Simulation summary

Q: What does MS2 give for hexagonal ordered Hf0.5Ti0.5Pd3 [P6_3/mmc]?
A: The magnetization M is 0.00 μB/atom.

Q: What does r²SCAN give for scheelite-type NaYMo2O8 [I-4]?
A: The magnetization M is 0.00 μB/atom.

Q: What does r²SCAN give for hexagonal ScBe5 [P6/mmm]?
A: The magnetization M is 0.00 μB/atom.

Task: estimate the r2SCAN+D4 result for 2H-WSe2.
Answer: magnetization M 0.00 μB/atom

Q: What does r²SCAN give for tetragonal Ba8Sr2PdAu3O16 [P-4m2] (remark: the magnetic order is undecided)?
A: The magnetization M is 0.03 μB/atom.

Task: estimate the r²SCAN result for orthorhombic Dy2Cu2Sn [Cmmm] (remark: 4f moments left out).
Answer: magnetization M 0.00 μB/atom

Q: What does r2SCAN+rVV10 give for LiMnI3 [R-3]?
A: The magnetization M is 0.00 μB/atom.

Q: What does HSE06 give for monoclinic ZrNF [P2_1/c]?
A: The magnetization M is 0.00 μB/atom.

Q: What does r2SCAN+rVV10 give for cubic Tl6CdBr8 [Fm-3m]?
A: The magnetization M is 0.00 μB/atom.

Q: What does r2SCAN+rVV10 give for rhombohedral Ni4Sb3Te5 [R3]?
A: The magnetization M is 0.00 μB/atom.

Q: What does r2SCAN+rVV10 give for orthorhombic Ag2InTe3 [Imm2]?
A: The magnetization M is 0.00 μB/atom.

Task: estimate the r²SCAN result for cubic ZrOsBe4 [F-43m].
Answer: magnetization M 0.00 μB/atom

Task: estimate the r²SCAN result for monoclinic BiBO3 [P2_1/c].
Answer: magnetization M 0.00 μB/atom

Task: estimate the r²SCAN result for Ag3SnAs7 [P21/m].
Answer: magnetization M 0.00 μB/atom

Task: estimate the r2SCAN+rVV10 result for hexagonal Cu7Si [P-6m2].
Answer: magnetization M 0.00 μB/atom

Task: estimate the r²SCAN result for hexagonal Fe6Al2B [P-62m].
Answer: magnetization M 1.61 μB/atom

Q: What does r2SCAN+rVV10 give for tetragonal ErAgSn2 [P4/mmm] (remark: 4f moments left out)?
A: The magnetization M is 0.00 μB/atom.

Task: estimate the r²SCAN result for trigonal Zr3CN2 [P-3m1].
Answer: magnetization M 0.00 μB/atom

Task: estimate the r²SCAN result for monoclinic MoSb2 [C2/m].
Answer: magnetization M 0.00 μB/atom

Task: estimate the r2SCANh result for cubic ordered GaAs0.75P0.25 [P-43m].
Answer: magnetization M 0.00 μB/atom

Q: What does r2SCANh give for orthorhombic Sn7SbO16 [Immm]?
A: The magnetization M is 0.00 μB/atom.

Task: estimate the r2SCAN+rVV10 result for orthorhombic YPd5Sn [Pnma].
Answer: magnetization M 0.00 μB/atom

Task: estimate the r²SCAN result for orthorhombic Sc3AlSi2 [Cmcm].
Answer: magnetization M 0.00 μB/atom

Q: What does r2SCAN+rVV10 give for rock-salt NiO?
A: The magnetization M is 0.00 μB/atom.